Ba4Ga (I4/m)
functional: DFT (PBEsol)
lowest zone-centre optic mode frequency (negative when imaginary): 47.00 1/cm

MoMnFeZn (F-43m)
functional: PET-OMat-S (machine-learned potential)
lowest zone-centre optic mode frequency (negative when imaginary): 163.2 1/cm

SiO2 (P1)
functional: DFT (PBEsol)
lowest zone-centre optic mode frequency (negative when imaginary): 50.40 1/cm
average electronic part of the relative permittivity: 2.051
zero-frequency electronic refractive index (directional average): 1.432
experiment: SiO2 (amorphous): refractive index = 1.458 (visible); SiO2 (α-quartz, P3121): electronic permittivity = 2.4

Tl2CdSiS4 (I-42m)
functional: DFT (PBEsol)
lowest zone-centre optic mode frequency (negative when imaginary): 22.11 1/cm

MgRuAl (Amm2)
functional: hybrid DFT (HSE06)
lowest zone-centre optic mode frequency (negative when imaginary): 88.33 1/cm

Ca4Pd2Au (R-3m)
functional: PET-OMAD-S (machine-learned potential)
lowest zone-centre optic mode frequency (negative when imaginary): 54.72 1/cm

Sr2ZrTiO6 (P21/c)
functional: rigid-ion Morse (force field)
lowest zone-centre optic mode frequency (negative when imaginary): 35.40 1/cm

ordered ZnSe0.2Te0.8 (I-4)
functional: MACE-MPA-0 (machine-learned potential)
lowest zone-centre optic mode frequency (negative when imaginary): 60.96 1/cm

Pd6Ni (C2/m)
functional: DFT (PBEsol)
lowest zone-centre optic mode frequency (negative when imaginary): 94.86 1/cm

TaMoC2 (P-6m2)
functional: MACE-MPA-0 (machine-learned potential)
lowest zone-centre optic mode frequency (negative when imaginary): 140.3 1/cm

PdNi3 (I4/mmm)
functional: DFT (PBEsol)
lowest zone-centre optic mode frequency (negative when imaginary): 124.6 1/cm

Cs3KO8 (C2)
functional: SevenNet-l3i5 (machine-learned potential)
lowest zone-centre optic mode frequency (negative when imaginary): 35.25 1/cm